## (110) Ni2Be surface (I4/mmm), no spin
PBE results
surface energy γ: 2.38 J/m2

## Li3OBr (Cmcm)
r²SCAN results
magnetic moment per atom: 0.00 Bohr magnetons per atom

## Cd3SiO5 (P4/nmm)
r²SCAN results
hydrogenic donor ionization energy ED: 22.04 meV
effective donor Bohr radius aD: 21.4 Å
static relative permittivity εr screening a point charge: 15.3

## HF/TFA (190 °C, 3000 Pa)
PBE-D3 results
remark: the pressure is the additive's, beside 1,000 Pa of HF
E_saddle (helper, nitride): -0.64 eV
fractional contribution of the additive to the nitride etch rate: 0.97
transition state energy on oxide with the additive: 0.03 eV
log₁₀ S (selectivity for nitride): 5.49